Calculations on In2PbCl2Br2 in C2/m, #12 (-2.4% equibiaxial strain in (001)) with DD-r2SCANH yield a calculated band-gap energy of 2.9 eV.